cubic diamond (C), (C(i) + As(C)) complex
functional: HSE06 hybrid DFT
(+2/+1) charge transition level above the VBM: 0.06 eV
(+2/+1) charge transition level below the CBM: 5.24 eV
(+1/0) charge transition level above the VBM: 1.34 eV
(+1/0) charge transition level below the CBM: 3.96 eV
(0/-1) charge transition level above the VBM: 4.25 eV
(0/-1) charge transition level below the CBM: 1.05 eV